Calculations on luzonite-type InGa₃P₄ (P-43m) with RPBE yield an energy relative to the composition-weighted average of InP and GaP in their F-43m forms of 17.77 meV/atom.